DFT results

CH3NC(CH2)N on η2-CuAl(001) with mixed Al/Cu termination (cell axes ordered b < c < a)
functional: rev-vdW-DF2
shortest C–Al bond length between adsorbate and surface: 2.09 Å
shortest N–Al bond length between adsorbate and surface: 1.84 Å
shortest N–Cu bond length between adsorbate and surface: 2.01 Å
C–C bond length in the adsorbate: 1.46 Å
longest C-N bond length in the adsorbate: 1.46 Å

CH3N(CH)CH2 adsorbed on the Al-terminated NiAl(100) surface
functional: rev-vdW-DF2
shortest C–Al bond length between adsorbate and surface: 2.00 Å
shortest N–Al bond length between adsorbate and surface: 2.08 Å
longest C-N bond length in the adsorbate: 1.52 Å

CH3NCH2 adsorbed on Al-terminated Al3Ti(110) precovered with 11.4 C per nm², 1.4 nm² cell
functional: rev-vdW-DF2
remark: the surface itself rearranges; may include a further rebuilding of the surface
shortest C–Al bond length between adsorbate and surface: 2.02 Å
shortest N–Al bond length between adsorbate and surface: 1.90 Å
shortest N–Ti bond length between adsorbate and surface: 2.30 Å
longest C-H bond length in the adsorbate: 1.11 Å
longest C-N bond length in the adsorbate: 1.50 Å